InGa2AlSb4 in I-4, B replacing Al (BAl), 1 in every 4 substituted by HSE06 -> calculated largest eigenvalue gap in the neighborhood of the Fermi level 0.746 eV, calculated E_LUMO − E_HOMO 0.746 eV
CaCu6As2 in P4/mmm, neutral As vacancy (VAs), 36-atom supercell, referenced to the pure elements by optPBE-vdW (remark: doubtful: it includes the strain energy of another functional's geometry) -> formation energy E_f 0.77 eV